{"formula": "trigonal AuCuIn2Sn4", "sg": "P3m1", "case": "neutral indium-on-gold antisite, cell size N_atoms = 32", "xc": "DFT (PBEsol)", "remark": "doubtful: the cell, or its vacuum, may be too small for this result", "electronic DOS in a window of about ±0.4 eV centered on the Fermi energy [states/eV per atom]": 0.434}
{"formula": "cubic CrMnIrSi", "sg": "F-43m", "xc": "vdW-DF-cx", "remark": "doubtful: it includes the strain energy of another functional's geometry", "ΔEf [eV atom⁻¹]": -0.37}